reaction Ru(cod)(CO)3* → Ru(CO)3* + cod* on Ru(0001) precovered with 7.5 CO per nm², 1.59 nm² cell, cod: 1,5-cyclooctadiene; r2SCAN+rVV10//rev-vdW-DF2 (remark: the same calculation in rev-vdW-DF2 missed its lab check on clean surfaces' barriers; a ligand is bound by another atom than usual; only an estimate, as no saddle converged); activation energy from the adsorbed reactant 2.40 eV
conversion of surface-bound HCOOH to surface-bound HCOO and one H adatom on Rh(111) with acac preadsorbed at an areal density of 1.3 nm⁻², 1.57 nm² cell, acac: acetylacetonate; rev-vdW-DF2 (remark: this method missed its lab check on clean surfaces' barriers; the clean surface's value is doubtful; the clean surface's cell may differ in width); transition-state destabilisation relative to the clean surface, both energies referenced to the gas (positive = less stable) -0.07 eV
amorphous ternary oxide containing indium and zinc in a mole ratio of 1 to 2, O atom (of a hydroxyl; neighbours Zn at 1.93 Å (which has 4 O), Zn at 2.00 Å (5 O); H at 0.962 Å; 0.96 Å from the defect) at interstitial H (charge -1; as a hydroxyl; nearest metals Zn at 2.4 Å, Zn at 2.5 Å, In at 2.9 Å, Zn at 3.0 Å and In at 3.1 Å); LAK ΔSCF on r2SCAN geometries (remark: a learned potential made the glass; it may ionize in a larger cell; metals trap two of the electrons, and in HSE06 such forms are almost never as stable as charge +1; includes a lasting rearrangement of the glass; without the cell's charged background, about 0.2 eV higher per unit of positive charge); O 1s chemical shift in binding energy, referenced to the average of all O sites in the defect-free film 1.55 eV
Mn at the Σ7 (321) symmetric tilt boundary with a [-111] tilt axis in bcc molybdenum, on Mo sites, solute coverage 2.69 atoms/nm²; GGA-PBEsol (remark: the solute changed the boundary's structure; the functionals differ on the solute's moment); local magnetic moment on the Mn solute 0.83 μB
rhombohedral Bi2Se3 in R-3m, no. 166, Co_Bi; r2SCAN+rVV10; unpaired electron number in the q = -1 state 3; local magnetic moment on the Co atom in charge state -1, within its PAW sphere 2.41 μB
4H-SiC, Pd_Si, 4H polytype, charge +1, spin 1/2, on the hexagonal site of Si, about C3v symmetry, nucleus: Si with 4 C at 1.87 to 1.88 Å, 5.01 Å from the atom with the most spin, mean of 3 alike; PBEsol on HSE06 geometries (remark: the isotropic part lacks core polarization); isotropic hyperfine constant a(²⁹Si) -14.0 MHz; anisotropic HF interaction constant b for ²⁹Si (defined by A∥ = a + 2b) -1.35 MHz
hydroxylated wurtzite-phase ZnO(10-10) carrying 3.0 terminal and 3.0 bridging OH with 3.0 co-adsorbed H2O per nm², Mo atom (in ClMoO2; bonded to 2 O and Cl, and to O of the surface) of reacted MoO2Cl2 (split into ClHMoO3 (with OH from the slab, with no bond to the surface) and Cl (on Zn)), surface concentration Γ = 0.75 nm⁻²; r2SCAN ΔSCF on r2SCAN+rVV10 geometries (remark: not checked against measurements; other products may be lower; less sure for a transition metal in a compound); ΔE_initial(Mo 3d5/2) relative to Mo bonded to 2 O and 2 Cl in MoO2Cl2(g) -0.96 eV
an extra W atom in fluorosilicate glass (SiOF) with 7% F, charge +1, mean over cells; PBEsol on r2SCAN geometries (remark: not checked against measurements; the glass is a bond-switching model; a lower path may be missing); energy barrier to migrate 10 Å from the most stable site 2.03 eV
In-Ga-Zn oxide (amorphous, 2:3:1 metal atomic ratio), O atom (bonded to 1 In and 2 Ga; 3.92 Å from the defect) at interstitial H (charge -1; as H on metal; nearest metals In at 1.9 Å, In at 1.9 Å, In at 2.8 Å, Ga at 3.0 Å and Ga at 3.1 Å); r²SCAN (remark: not checked against measurements; a learned potential made the glass; usually not the lowest form at this charge; includes a lasting rearrangement of the glass; without the cell's charged background, about 0.2 eV higher per unit of positive charge; with the core hole its sign may differ); initial-state O 1s binding energy relative to the average for oxygen in the defect-free film -0.13 eV; O 1s binding energy shift in the initial-state approximation, relative to the same atom without the defect 0.20 eV
Al_Si near the SiO2/Al0.25Ga0.75N polar-face interfaces, interface 2 between Al0.25Ga0.75N (N face, (000-1)) and amorphous SiO2, 3.8 Å into the SiO2, 4 O nearest neighbours; TASK (remark: one site in one model; shallow levels aren't counted); charge state stable throughout the band gap of Al0.25Ga0.75N -1 e
SiO2 on GaN(1-100), N atom (bonded to 3 Ga at 1.85 Å; 0.0 Å from the defect's centre; 0.8 Å into the GaN from the interface) at an N dangling bond (backed by three Ga) (charge -1; 0.8 Å into the GaN from the interface) in a stack; PBEsol ΔSCF on HSE06 geometries (remark: atoms' shifts narrowly missed their lab check; one small model of the interface); N 1s CLS vs. the mean BE in the defect-free GaN interior -1.72 eV; initial-state N 1s CLS vs. the mean line of the defect-free GaN interior -1.89 eV; screening part of ΔBE(N 1s) vs. avg. BE inside defect-free GaN 0.17 eV
ZrSi2 in Cmcm, no. 63, Cl on Si's site near Si on Zr's site; RPBE + defect scattering theory (remark: not checked against measurements; less reliable, as a host atom has left its site; another form has nearly the same energy); orientationally averaged specific residual resistivity (dilute limit) 107 μΩ cm per at.%